Computed values

We ran r2SCAN+rVV10 on the neutral Ga vacancy in GaNiLa (P6_3/mmc) (24-atom cell, from the pure elements) and found that its defect formation energy is 1.88 eV.